Simulation summary

With r²SCAN, we obtain for Hf2Ru3In (P4/mmm) a mean Hf Bader volume of 12.6 Å³, a mean Ru Bader volume of 19.8 Å³ and a mean In Bader volume of 15.7 Å³.

Calculations on C14H14Cl2Sn (C2/c) with r2SCAN+rVV10 yield a 3p-projected electron count per Cl site in the occupied bands of 5.5 and a centroid of the occupied Cl 3p PDOS (E_VBM = 0) of -2.76 eV.

With r²SCAN, we obtain for YPt2Si2 (I4/mmm) a CIE L* of 76, an a* of -2, a b* of 7 and a C* (CIELAB color) of 7.

With r²SCAN, we obtain for Ag3Sb3O6(PO4)2 (P21/c) a m_e* along b of 0.34 m_0, a m_e* (7° from [001]) of 0.35 m_0 and a m_n* at 7° to the bc-plane normal of 0.41 m_0.

With r2SCAN+rVV10, we obtain for C7H10N2O2 (P-1) a m* of holes at 6° from the normal to (100) of 2.9 m_0 and a hole mass m_h at 4° off the b-axis of 7.2 m_0.

Calculations on Y2Zn2Te (R-3m) with r²SCAN yield a ratio of absorption cross-section to particle volume for a small sphere suspended in water at wavelengths of 400 to 700 nm of 20 μm²/μm³ and a ratio of absorption cross-section to particle volume for a small sphere suspended in water at wavelengths of 700 to 1350 nm of 9.5 μm²/μm³.

Calculations on Ni2RhGa (I-4m2) with r²SCAN yield a ⟨q_Bader⟩(Ni) of 0.03 e, a ⟨q_Bader⟩(Rh) of -0.57 e and a ⟨q_Bader⟩(Ga) of 0.51 e.

With r²SCAN, we obtain for NbW3 (Fm-3m) a density of electronic states at ε_F of 0.42 per eV per atom.

With r²SCAN, we obtain for half-Heusler MnPtSn (F-43m) a calculated E_g (with SOC) of 0.00 eV.

Calculations on PdPt2Bi4 (C2/m) with r2SCAN+rVV10 yield a modulus of rigidity (G) of 26.8 GPa, a Young's modulus E of 72.4 GPa, a ν of 0.35, a ρ of 12.9 g/cm^3, a hydrostatic bulk modulus of 79.7 GPa and a universal anisotropy of 0.57.

Calculations on Ti3PtO (Cmcm) with r²SCAN yield a main component V_zz of the EFG tensor at O of -1.00 ×10²¹ V/m², an asymmetry parameter of the electric field gradient at O of 0.52, an abs(C_Q) for O of 0.617 MHz and a highest NQR transition frequency for O of 0.177 MHz.

Calculations on La3NiCu3 (C2/m) with r²SCAN yield a shortest Ni–Cu distance of 2.45 Å, a shortest Cu–Cu distance of 2.47 Å, a shortest La–Ni distance of 2.91 Å and a shortest La–Cu distance of 2.97 Å.